First-principles data

LiCaP (Pnma); r2SCAN meta-GGA; ρ 2.27 g/cc; ΔE vs. competing phases -80 meV per atom; E_coh per atom 3.55 eV atom⁻¹